Q: What does r2SCAN give for a Zn atom (bonded to 3 O and 1 H; to 4 O without the defect; 1.93 Å from the defect) at an O vacancy holding one H (charge -1; as H on metal; the missing O was bonded to 1 Ga and 2 Zn; nearest metals Ga at 1.8 Å, Zn at 1.9 Å, Zn at 2.5 Å, Ga at 2.9 Å and Zn at 3.4 Å) in amorphous indium gallium zinc oxide with an atomic ratio of In:Ga:Zn = 1:3:6 (remark: such values missed their lab check; a learned potential made the glass; it may ionize in a larger cell; metals trap two of the electrons, and in HSE06 such forms are almost never as stable as charge +1)?
A: The ⁶⁷Zn quadrupole coupling C_Q (eQV_zz/h) is 30.6 MHz and the electric field gradient asymmetry parameter is 0.84.

Q: What does RPBE ΔSCF on r²SCAN+rVV10 geometries give for an O atom (in C3CoNO4; bonded to N) of reacted Co(CO)3(NO) (split into C2CoNO3 (on Ir) and CO (on Ir and O)) on Ir(111), with a quarter layer of O in fcc hollows (2×2) (coverage 0.98 per nm²) (remark: its lab check passed, but had no case like this; other products may be lower)?
A: The EB(O 1s) (EF = 0, calibrated to one experimental line) is 531.04 eV.

Task: estimate the ωB97M-V/SMD//B3LYP-D4 result for the aqueous cleavage of the Zn-Se bond of Zn(OH)(H2O)2-SeH (a cluster model of ZnSe) by H3PO4 (3 further explicit waters, etchant at 1 mol/L, a path on which the metal first binds the new group) (remark: this method missed its lab check; the metal has fewer neighbors than in many solids, so may react far more easily than its film; the metal may hold too few waters; ωB97M-V's barriers on metals are below measured ones).
Answer: gas-phase electronic contribution to ΔG‡ at 25 °C 67.6 kJ/mol, continuum solvation term of the activation Gibbs energy ΔG‡ at 25 °C -15.9 kJ/mol, zero-point correction to the Gibbs free energy barrier at 25 °C -4.2 kJ/mol, thermal enthalpy contribution to the Gibbs free energy of activation at 25 °C 0.5 kJ/mol and -TΔS term in the Gibbs free energy barrier at 25 °C -0.9 kJ/mol

Task: estimate the optB88-vdW on rev-vdW-DF2 geometries result for an ordered monolayer of the phosphonic acid C8H19O3P (R-PO(OH)2 → RPO3H* + ½ H2, R = octyl) on bare Al(111) (4.84 molecules per nm², 1 per cell) (remark: not checked against measurements; noisy by about 0.05 eV).
Answer: bare-substrate work function 4.26 eV

Task: estimate the HSE06 result for Mg on Si's site next to interstitial F in 4H-SiC [P63mc] (4H polytype, charge +1, spin 1, on the quasi-cubic site of Si, about Cs symmetry, nucleus: Mg with 1 F at 1.78 Å, 4 C at 2.03 to 2.23 Å and 3 Si at 2.55 to 2.58 Å, part of the defect, 2.12 Å from the atom with the most spin).
Answer: e²qQ/h for ²⁵Mg 5.94 MHz, asymmetry parameter η 0.43, Voronoi spin population of the atom 0.090 electrons, l = 0 projected spin population in the atom's PAW sphere -0.003 electrons, site-projected net spin of p character (PAW sphere) 0.035 electrons and d-projected spin magnetization within the atom's PAW sphere 0.012 electrons

Q: What does r2SCAN give for an In atom (bonded to 6 O at 2.10 to 2.30 Å) in amorphous indium gallium zinc oxide with an atomic ratio of In:Ga:Zn = 2:3:1 (defect-free, melt-quenched sample 5) (remark: such values missed their lab check, which had only other elements; a learned potential made the glass)?
A: The nuclear quadrupole interaction constant C_Q(¹¹⁵In) is 225 MHz and the electric field gradient asymmetry parameter is 0.78.

Q: What does r²SCAN+rVV10 with HSE06 band edges give for a tungsten interstitial defect in ordered GeSe0.75S0.25 [#2] (alloy with an ordered atomic arrangement) (remark: a lower state may be missing; a charge may not be stable)?
A: The zero-phonon line for electron capture in charge state +1 is 0.83 eV.

Q: What does PBEsol ΔSCF on r²SCAN+rVV10 geometries give for a surface O atom (bonded to O and 3 La; 2.6 Å below the adsorbate-free surface's top heavy atom) beside reacted Cl2 (split into 2 × Cl (on La)) on hydroxylated hexagonal La2O3(0001), with 10.0 OH per nm² (coverage 0.83 per nm²) (remark: its lab check passed, but had no case like this; one of several forms of this termination; the surface is metastable, as it has a lower form; the substrate's O line converged slowly; other products may be lower; a little less sure, as it converged slowly)?
A: The O 1s CLS relative to the substrate component is 2.71 eV.

Q: What does TASK on r²SCAN geometries give for C-doped AlAs (F-43m, 3.4×10²⁰ cm⁻³, 1.56% of As sites substituted) (periodic neutral impurities, r2SCAN lattice of the undoped host, spin-orbit coupling neglected) (remark: the same calculation in HSE06 missed its lab check)?
A: The calculated ΔEg on doping (host-like band edges) is -0.019 eV.

Task: estimate the BEEF-vdW on rev-vdW-DF2 geometries result for an ordered monolayer of the carboxylic acid C8H8O2 (R-COOH → RCOO* + H*, R = benzyl, H* on a surface anion) on bare Cu2O(111) (4.84 molecules per nm², 3 per cell) (remark: not checked against measurements; a non-stoichiometric surface may be more stable; not every molecule is bonded to the surface; protons moved, so the layer isn't quite the equation's product; includes a rearrangement of the surface).
Answer: energy of reaction per attached molecule starting from the unfunctionalised substrate and the gas (negative if downhill) -1.17 eV

Task: estimate the LAK on r²SCAN geometries result for an O atom (bonded to 2 Ga and 2 Zn; to 2 Ga and 1 Zn without the defect; 2.93 Å from the defect) at interstitial H (charge -1; as a hydroxyl; nearest metals Zn at 2.4 Å, Ga at 2.5 Å, Ga at 2.6 Å, Zn at 2.7 Å and Ga at 3.0 Å) in amorphous gallium zinc oxide with an atomic Ga:Zn ratio of 1:1 (remark: such values missed their lab check; a learned potential made the glass; metals trap two of the electrons; includes a lasting rearrangement of the glass).
Answer: ¹⁷O quadrupole coupling constant (C_Q) 2.32 MHz

Task: estimate the DD-RSH-CAM result for Mo on Ga's site in Ga7AlAs8 [F-43m] (an ordered alloy, on the 4a site with 4 As neighbours at a mean 2.46 Å).
Answer: upper limit of the stable charge-state range 1 e and q_min (lowest stable charge state) -1 e

Q: What does r2SCAN give for a Zn atom (bonded to 4 O at 1.94 to 2.01 Å) in amorphous In-Ga-Zn oxide (In:Ga:Zn = 2:1:2) (defect-free, quenched sample 6) (remark: such values missed their lab check; a learned potential made the glass)?
A: The ⁶⁷Zn quadrupole coupling C_Q (eQV_zz/h) is 11.2 MHz and the electric field gradient asymmetry parameter is 0.09.

Task: estimate the r²SCAN+rVV10 result for EtSH adsorbed on bare GaSb(110) (coverage 0.63 per nm², intact).
Answer: min. d(S–Ga), adsorbate S to surface Ga 2.53 Å and maximum change in S–H bond length upon adsorption 0.012 Å

Task: estimate the G0W0@ωB97X-D3(BJ)//ωB97X-D3(BJ) result for gaseous FeMe (name: methyliron) (remark: not checked against measurements).
Answer: binding energy of occupied level 7, counted from the highest, with levels of like energy grouped 11.1 eV, binding energy of occupied level 8, counted from the highest, with levels of like energy grouped 13.5 eV, binding energy of occupied level 9, counted from the highest, with levels of like energy grouped 13.6 eV and binding energy of occupied level 10, counted from the highest, with levels of like energy grouped 21.3 eV

Task: estimate the rev-vdW-DF2 result for CH2OH on C2H5-precovered Ru(10-15) (5.9 C2H5/nm²) (periodic surface cell of 1.35 square nanometres) (remark: this method missed its lab check on clean surfaces; the layer rearranges into a higher form than its reference, and a lower one may exist; the layer has a lower arrangement that the search missed; the search may have missed a lower arrangement of the layer).
Answer: formation energy w.r.t. CH4(g) + H2O(g) + H2(g) 1.25 eV and adsorption energy difference from the bare surface (positive if weaker) 0.89 eV